Simulation summary

Ag4Co3Sr2 [Fmmm] by MS-B86bl (remark: not the ground state; doubtful: it includes the strain energy of another functional's geometry) → formation enthalpy 0.10 eV per atom
Al2O6PtSn [R3] by HSE06 → formation enthalpy -1.68 eV per atom